DFT results

DFT-PBEsol gives a (001) film of ZrPdIn2 (about 10 Å thick (on the ordered crystal's own axes), with Tl for the outermost In) an average nearest-neighbor distance ⟨d_NN⟩ of 2.791 angstrom, a thickness d from the bottommost to the topmost atom of 10.09 angstrom and a substituent–host NN distance in the slab of 3.050 angstrom.
DFT-HSE06 gives the (001) facet of scandium platinum germanide (ScPtGe) in Pnma (film 11.1 angstroms in thickness) (remark: doubtful: it includes the strain energy of another functional's geometry) a surface energy γ of 1.9 J/m^2.
GFN1-xTB (tight binding) predicts that O substituting for S (site 1 of 3) in Ti3InS6 in P-3m1 (1 in 24) has a mean density of states in a window of roughly ±0.4 eV centred on E_F of 1.663 states/eV per atom.
PET-MAD-S 1.6 (machine-learned potential) predicts that Sr2Ca3Zn2 in C2/m (remark: without LO-TO splitting) has a highest phonon wavenumber at q = 0 (without LO–TO splitting) of 155 cm^-1.
DFT-r2SCAN predicts that a neutral O interstitial in V4Cr3Ru in Pmmm (32-atom cell) has a maximum atomic displacement in the host lattice of 0.339 angstrom.
LDA+SOC gives an atomically thin sheet of NbMoSe₂Te₂ in Cm (1 layer thick) a mean density of states in a window of roughly ±0.2 eV centred on E_F of 0.764 states/eV per atom.
MS1 predicts that the neutral titanium vacancy (VTi) (site 1 of 2) in intermetallic Ti₃CrPt₁₂ in P4/mmm (32-atom simulation cell) has a mean density of states in a window of roughly ±0.4 eV centred on E_F of 0.679 states/eV per atom, a spin polarisation of the electronic states near the Fermi level of 23.43 %, a total magnetic moment per cell of 6.579 μB and a maximum local spin moment of 3.314 μB.
DFT-r2SCAN gives intermetallic Ni₃Cu₃Sn₂ in Pmmm a mean density of states in a window of roughly ±0.4 eV centred on E_F of 0.490 states/eV per atom.
DFT-PBEsol predicts that the neutral boron vacancy (VB) in chromium cobalt boride (Cr₂CoB₂) in P4/mbm (40-atom simulation cell) has a mean density of states in a window of roughly ±0.4 eV centred on E_F of 0.978 states/eV per atom, a spin polarisation of the electronic states near the Fermi level of -16.75 %, a total magnetic moment per cell of 7.122 μB and a maximum local spin moment of 0.794 μB.
RS-DDH gives substitutional platinum on the germanium site (PtGe) in lithium niobate-type zinc metagermanate (substituted fraction x = 1/8) a theoretical largest energy gap near the Fermi level of 3.846 eV and a theoretical gap between the highest occupied and lowest unoccupied levels of 3.846 eV.
DFT-r2SCAN predicts that the MoSi₃C₄ (010) surface in Cm (film 6.1 angstroms in thickness) has a surface energy γ of 2.2 J/m^2.
DD-RSH-CAM gives HfTiPd4O12 in C2/m a theoretical band gap of 2.7 eV.
DFT-r2SCAN predicts that Ge₄Si₅C₃ in P3m1 has a mean density of states in a window of roughly ±0.4 eV centred on E_F of 0.146 states/eV per atom.
DFT-HSE06 predicts that the (100) facet of yttrium iron boride (YFeB) in P4/nmm (film 7.0 angstroms in thickness) has a mean density of states in a window of roughly ±0.2 eV centred on E_F of 0.341 states/eV per atom, a spin polarisation of the electronic states near the Fermi level of 22.98 % and a maximum local spin moment of 2.575 μB.
DFT-r2SCAN gives the intermetallic Ti₄Fe₅Ga (110) surface in P4/mmm (film 4.1 angstroms in thickness) (remark: doubtful) a net spin moment of 0.5 Bohr magnetons per atom.
TM gives KRb2MoSe4 in I-42m a net spin moment of 0.1 Bohr magnetons per atom.
DFT-PBEsol predicts that substitutional silver on the arsenic site (AgAs) in cadmium diarsenide in I4₁22 (substituted fraction x = 1/16) has a substitution energy of 1.6 eV.
DFT-PBEsol gives substitutional nitrogen on the oxygen site (N_O) (next to 1 P) in Y₂VPO₈ in I4̄m2 (substituted fraction x = 1/24) a total magnetic moment per cell of 1 μB and a maximum local spin moment of 0.512 μB.
DFT-r2SCAN predicts that the intermetallic LaY₄Al₂ (101̄1) surface in R3̄m (film 13.5 angstroms in thickness) has an average nearest-neighbor distance ⟨d_NN⟩ of 3.129 angstrom, a z_max − z_min of the slab's atomic positions of 11.78 angstrom and a min. internuclear distance of 3.013 angstrom.
DFT-PBEsol predicts that the iron difluoride (110) surface in C2/m (film 12.0 angstroms in thickness) (remark: not the ground state) has an ionization potential of 4.7 eV.
DFT-HSE06 predicts that substitutional tin on the indium site (SnIn) (next to 12 Cu, 3 Hf and 1 In) in intermetallic HfCu₈In₃ in Cm (substituted fraction x = 1/9) has a substitution energy of 0.4 eV.
DFT-r2SCAN gives the (110) surface of Ti5Zn4Al in P4/mmm (7.9 Å film) a surface energy γ of 1.8 J/m^2.
DFT-r2SCAN gives cesium magnesium phosphide (Cs₄MgP₂) in R3̄m a hole effective mass (harmonic mean over directions) of 1.687 m_0, a Voigt–Reuss–Hill shear modulus of 5.03 GPa, a VRH-averaged elastic modulus E of 13.36 GPa, an elastic stiffness c11 of 21.67 GPa, an elastic stiffness c12 of 9.06 GPa and an elastic stiffness c13 of 6.49 GPa.
DFT-PBEsol gives ordered Mg₀.₂₅Cd₀.₂₅Zn₀.₅Te in R3m a wavenumber of the lowest-lying optical phonon at the Brillouin zone centre (negative if imaginary) of 26.38 cm^-1.
PET-OMAD-S (machine-learned potential) predicts that ordered CuIn₁.₅Ga₁.₅P₂S₂ in I222 has a bulk modulus B of 73 GPa.
r2SCAN+SOC gives the intermetallic TiTaMo₄ (100) surface in Cmmm (film 4.4 angstroms in thickness) a workfunction of 4.5 eV.
DFT-PBEsol gives intermetallic ZrPt₅Zn₄ in P4/mmm an elastic stiffness c33 of 251.2 GPa, an elastic stiffness c44 of 98.89 GPa, a ν_H of 0.329, a polycrystalline longitudinal elastic wave velocity v_l of 4.468 km/s, a polycrystalline transverse sound velocity of 2.256 km/s and a Debye temperature Θ_D from the average sound velocity of 307.9 K.
DFT-HSE06 predicts that substitutional strontium on the potassium site (SrK) in potassium rhodium selenide (KRhSe₂) in R3̄m (substituted fraction x = 1/7) has a theoretical largest energy gap near the Fermi level of 1.671 eV and a theoretical gap between the highest occupied and lowest unoccupied levels of 0.000 eV.
DFT-HSE06 gives the intermetallic HfZr₂Rh₃ (010) surface in Immm (film 8.7 angstroms in thickness) a theoretical band gap of 0.0 eV.
DFT-PBEsol gives In3P2As in Pmn21 a bulk modulus B of 63 GPa.
DFT-HSE06 gives Au substituting for Y in 2H-YCuO2 in P63/mmc (1 in 8) a theoretical gap between the highest occupied and lowest unoccupied levels of 1.862 eV.
SCAN+rVV10 predicts that the intermetallic Zr₂NbAu (110) surface in P4/mmm (film 7.3 angstroms in thickness) (remark: doubtful: it includes the strain energy of another functional's geometry) has a surface energy γ of 2.0 J/m^2.